Calculated properties

compound  case  method  remark  log10 of the backward rate constant in s⁻¹ (300 °C, per site at unit coverages)
dissociation of adsorbed CCHCHCHC(C)CHC into adsorbed CCHC(C)CHCHCC and H on O-precovered Ru(0001) (3.9 O atoms per nm²)  supercell area of 1.02 nm²  harmonic transition-state theory on rev-vdW-DF2  this method missed its lab check on clean surfaces' barriers; the layer rearranges into a higher form than its reference, and a lower one may exist  7.3